ScMnPb (space group P4/nmm, no. 129) by HISS -> V/N 23 Å³ per atom
HfZrSe3Te (space group C2/m, no. 12) by HSE06+D3 -> V/N 27 Å³ per atom
Sc3Ir2Zn (space group P4/mmm, no. 123) by DFT-r2SCAN -> V/N 17 Å³ per atom
Na2AgAsS4 (space group I-4, no. 82) by SevenNet-l3i5 (machine-learned potential) -> V/N 24 Å³ per atom
Ni2PdAu3Zn6 (space group I4mm, no. 107) by SevenNet-0 (machine-learned potential) -> V/N 15 Å³ per atom
BaHfAs2 (space group R-3m) by PET-OMat-S (machine-learned potential) -> V/N 27 Å³ per atom
ZnSnO3 (space group Pnc2, no. 30) by DFT-PBEsol -> V/N 11 Å³ per atom
Ir2SnPb (space group Amm2, no. 38) by DFT-r2SCAN -> V/N 20 Å³ per atom
W6Ag (space group R-3) by DFT-PBEsol -> V/N 16 Å³ per atom
ScCuGa (space group Pnma) by DFT-r2SCAN -> V/N 16 Å³ per atom
HfZrMn2Rh2Ge2 (space group P-4m2, no. 115) by DFT-PBEsol -> V/N 14 Å³ per atom
Ge3O4 (space group P4_2/mbc, no. 135) by DFT-r2SCAN -> V/N 13 Å³ per atom
BiSb3Te6 (space group Imm2, no. 44) by DFT-r2SCAN -> V/N 32 Å³ per atom
SrZrPI (space group R3m, no. 160) by DFT-PBEsol -> V/N 26 Å³ per atom
MnPSe4 (space group C2/m, no. 12) by rVV10 -> V/N 22 Å³ per atom
Ni4PdAlGa2 (space group P4/mmm, no. 123) by PET-OMat-S (machine-learned potential) -> V/N 12 Å³ per atom
Bi6SeS5Te3 (space group Cm) by rev-vdW-DF2 -> V/N 29 Å³ per atom
RuNbO4 (space group P-42_1m, no. 113) by DFT-r2SCAN -> V/N 11 Å³ per atom
KRb2SnPbCl8 (space group P-1, no. 2) by DFT-r2SCAN -> V/N 41 Å³ per atom
FeSi-type RuSi by MACE-MPA-0 (machine-learned potential) -> V/N 13 Å³ per atom
NbNi (space group P4/mmm) by DFT-PBEsol -> V/N 14 Å³ per atom
Sc6Au5Ag (space group Cmmm) by DFT-r2SCAN -> V/N 19 Å³ per atom
RhCoAl2 (space group P4/mmm, no. 123) by DFT-r2SCAN (remark: doubtful) -> V/N 12 Å³ per atom
PtNi2 (space group C2/m) by DFT-r2SCAN -> V/N 12 Å³ per atom